DFT results

compound	space group	system	method	remark	result
YPb$_{3}$	Pm$\bar{3}$m	-	PBEsol	-	arithmetic mean of the Voigt and Reuss shear moduli 12.83 GPa; VRH Young's modulus 35.79 GPa; C11 63.64 GPa; C12 53.04 GPa; C44 22.86 GPa; direction-averaged Drude plasma frequency 6.800 eV
Fe$_{2}$PCl	P4mm	+2% uniaxial strain along [110]	LDA	-	magnetization M 1.06 μ_B/atom
Zr$_{2}$Au	I4/mmm	-	MACE-MPA-0 (machine-learned potential)	-	lowest q = 0 optical phonon frequency ν$_{opt}$ (minus sign if imaginary) 90.17 cm-1
WNb$_{3}$	P4/mmm	+0.8% biaxial strain in the (100) plane	revPBE	-	mean atomic volume 17.9 A^3/atom
Ge$_{2}$SbScTe$_{5}$	P3m1	-1% uniaxial strain along [1-100]	rev-vdW-DF2	doubtful	effective mass of electrons 0.19 m_0
Cd3Hg2Zn2Te7	R3m	+0.75% biaxial strain in the (0001) plane	PBE	-	strain energy 0.686 meV per atom; average of the two in-plane principal stresses (tension taken as positive) 0.498 GPa
GePb$_{4}$	R$\bar{3}$m	-	MACE-MPA-0 (machine-learned potential)	-	arithmetic mean of the Voigt and Reuss shear moduli 5.92 GPa; VRH Young's modulus 16.63 GPa; C11 37.34 GPa; C12 25.05 GPa; C13 24.76 GPa; C33 40.31 GPa
Ga$_{3}$AlN$_{2}$P$_{2}$	Cm	-	WC	-	electronic density of states near the Fermi level (within about 0.2 eV) 0.087 states/eV per atom
Sr$_{2}$ZrTiO$_{6}$	P4/mmm	-	TPSS	-	mean atomic volume 13.3 A^3/atom
RuSi$_{2}$	Fm$\bar{3}$m	on the lattice of CoSi2	CHGNet 0.3.0 (machine-learned potential)	-	lowest q = 0 optical phonon frequency ν$_{opt}$ (minus sign if imaginary) 89.45 cm-1
Ba$_{2}$SrTeO$_{6}$	R$\bar{3}$	-	r²SCAN	-	directionally averaged hole effective mass (harmonic mean) 3.672 m_0
HgZn$_{5}$Te$_{6}$	Pm	-	LDA	-	effective mass of electrons 0.06 m_0